First-principles data

KLaS2 (space group P63/mmc) | LDA | c33: 65.28 GPa | c44: 22.57 GPa | VRH Poisson's ratio: 0.265 | longitudinal wave velocity of the polycrystalline aggregate: 4.589 km/s | aggregate shear-wave velocity V_S: 2.595 km/s | θ_D from the mean sound velocity: 285.5 K
HfCuAl (space group P6̄m2, no. 187) | HSE06 | c33: 170.7 GPa | c44: 95.91 GPa | VRH Poisson's ratio: 0.248 | longitudinal wave velocity of the polycrystalline aggregate: 5.034 km/s | aggregate shear-wave velocity V_S: 2.915 km/s | θ_D from the mean sound velocity: 377.9 K
Y₃PtZn₃Si₂ (space group P6̄2m, no. 189) | PBEsol | c33: 159.1 GPa | c44: 85.16 GPa | VRH Poisson's ratio: 0.268 | longitudinal wave velocity of the polycrystalline aggregate: 4.934 km/s | aggregate shear-wave velocity V_S: 2.777 km/s | θ_D from the mean sound velocity: 347.1 K
Hf₂TiNbN (space group P4/mmm, no. 123) | PBEsol | c33: 277.5 GPa | c44: 105.8 GPa | Drude plasma energy ħω_p averaged over directions: 4.463 eV | bare in-plane plasma frequency ω_p,ab: 4.515 eV | c-axis unscreened plasma energy: 4.357 eV | direction-averaged ρλ: 11.21 10⁻¹⁶ Ω m²
Nb₄ZnAlN₂ (space group P6̄m2, no. 187) | PBEsol | c33: 284.6 GPa | c44: 125.4 GPa | VRH Poisson's ratio: 0.268 | longitudinal wave velocity of the polycrystalline aggregate: 6.500 km/s | aggregate shear-wave velocity V_S: 3.660 km/s | θ_D from the mean sound velocity: 503.9 K
Ti5Pd (space group P4/mmm) | HSE06 | c33: 190.6 GPa | c44: 84.48 GPa | VRH Poisson's ratio: 0.287 | longitudinal wave velocity of the polycrystalline aggregate: 6.237 km/s | aggregate shear-wave velocity V_S: 3.407 km/s | θ_D from the mean sound velocity: 442.9 K
Ba4AsP (space group P4/mmm) | HSE06 | c33: 62.74 GPa | c44: 8.87 GPa | VRH Poisson's ratio: 0.299 | longitudinal wave velocity of the polycrystalline aggregate: 3.194 km/s | aggregate shear-wave velocity V_S: 1.710 km/s | θ_D from the mean sound velocity: 167.9 K
B₂PSb (space group R3m, no. 160) | r2SCAN | c33: 327.5 GPa | c44: 104.5 GPa | VRH Poisson's ratio: 0.155 | estimated Vickers hardness (empirical correlation): 17.37 GPa | longitudinal wave velocity of the polycrystalline aggregate: 7.596 km/s | aggregate shear-wave velocity V_S: 4.856 km/s